Simulation summary

compound & system & method & remark & shortest bond length Al-Al [Å] & longest bond length Al-Al [Å] & bond length Al-Al (to the adsorbate) [Å] \\
\hline
bare Al(111) slab & surface Al atom (bonded to 9 Al, and to Al of the adsorbate; 0.1 Å above the adsorbate-free surface's top heavy atom) beside the adsorbed product of the step AlMe3 → AlMe2* + Me*, coverage 0.91 per nm² & r2SCAN+rVV10 & the product may have lower forms & 2.80 & 2.88 & 2.77 \\